Computed values

WIr₂In(110) surface in P4/mmm, 4.0 Å slab; r²SCAN; mean nearest-neighbour distance: 2.613 Å; z_max − z_min of the slab's atomic positions: 2.539 Å; minimum nearest-neighbour distance: 2.519 Å
Ti₆CoCu(100) surface in I4/mmm, 6.3 Å slab; r²SCAN; mean nearest-neighbour distance: 2.549 Å; z_max − z_min of the slab's atomic positions: 4.375 Å; minimum nearest-neighbour distance: 2.412 Å
Ni₆BSn₂(111) surface in Fm3̄m, 17.4 Å slab; r²SCAN; mean nearest-neighbour distance: 2.092 Å; z_max − z_min of the slab's atomic positions: 15.76 Å; minimum nearest-neighbour distance: 1.902 Å
CoPt₄(110) surface in I4/m, 12.9 Å slab; PBEsol; mean nearest-neighbour distance: 2.629 Å; z_max − z_min of the slab's atomic positions: 11.66 Å; minimum nearest-neighbour distance: 2.561 Å
V₄Cr₅(100) surface in I4/mmm, 8.6 Å slab; r²SCAN; mean nearest-neighbour distance: 2.383 Å; z_max − z_min of the slab's atomic positions: 7.097 Å; minimum nearest-neighbour distance: 2.148 Å
Fe4Co3PtNi2 in Amm2, (010) surface, 7.2 Å film; PBEsol; mean nearest-neighbour distance: 2.436 Å; z_max − z_min of the slab's atomic positions: 5.620 Å; minimum nearest-neighbour distance: 2.387 Å
monoclinic wolframite-type CuWO₄(001) surface, 10.0 Å slab; HSE06 (remark: not the ground state); mean nearest-neighbour distance: 1.820 Å; z_max − z_min of the slab's atomic positions: 9.323 Å; minimum nearest-neighbour distance: 1.730 Å
CsAgSnCl₆(112̄0) surface in P312, 6.8 Å slab; PBEsol; mean nearest-neighbour distance: 2.464 Å; z_max − z_min of the slab's atomic positions: 5.739 Å; minimum nearest-neighbour distance: 2.311 Å
SrSnS2 in P21/m, (010) surface, 6.2 Å film; PBEsol; mean nearest-neighbour distance: 2.614 Å; z_max − z_min of the slab's atomic positions: 4.637 Å; minimum nearest-neighbour distance: 2.417 Å
Sc₂IrO₆(001) surface in P4₂/mnm, 14.0 Å slab; r²SCAN; mean nearest-neighbour distance: 1.942 Å; z_max − z_min of the slab's atomic positions: 12.22 Å; minimum nearest-neighbour distance: 1.884 Å
MgLa2Ga2, (100) film, about 8 Å thick (on the ordered crystal's own axes), with Si for the outermost Ga; PBEsol; mean nearest-neighbour distance: 2.808 Å; thickness d from the bottommost to the topmost atom: 6.495 Å; distance from a substituted site to the nearest host atom in the film: 2.519 Å
Pd₃AuIn(100) surface in Cmcm, 9.2 Å slab; r²SCAN; mean nearest-neighbour distance: 2.748 Å; z_max − z_min of the slab's atomic positions: 6.931 Å; minimum nearest-neighbour distance: 2.693 Å
Sr₂GeNAs(010) surface in P2₁/m, 3.9 Å slab; HSE06; mean nearest-neighbour distance: 2.198 Å; z_max − z_min of the slab's atomic positions: 3.046 Å; minimum nearest-neighbour distance: 1.778 Å
BaSrNCl in R3m, (11-20) surface, 15.7 Å film; HSE06; mean nearest-neighbour distance: 2.633 Å; z_max − z_min of the slab's atomic positions: 14.41 Å; minimum nearest-neighbour distance: 2.386 Å
PdNi in P3m1, (11-20) surface, 4.0 Å film; PBEsol; mean nearest-neighbour distance: 2.401 Å; z_max − z_min of the slab's atomic positions: 2.684 Å; minimum nearest-neighbour distance: 2.213 Å
Cs₂Pt₂NiSe₄(110) surface in Fmmm, 5.7 Å slab; r²SCAN; mean nearest-neighbour distance: 2.611 Å; z_max − z_min of the slab's atomic positions: 3.926 Å; minimum nearest-neighbour distance: 2.309 Å